Computed values

the reaction 2 MoO2Cl2(g) + 8 HCOOH(g) → Mo(s) + MoCl4(g) + 8 CO2(g) + 4 H2(g) + 4 H2O(g) was studied in r²SCAN+rVV10//rev-vdW-DF2 (remark: this method missed its lab check, putting depositions too far uphill), where its electronic reaction energy equals 0.37 eV, its reaction free energy with each gas at 1 bar (200 °C) equals -4.33 eV, its reaction free energy with each gas at 1 bar (300 °C) equals -5.14 eV and its reaction free energy with each gas at 1 bar (400 °C) equals -5.96 eV.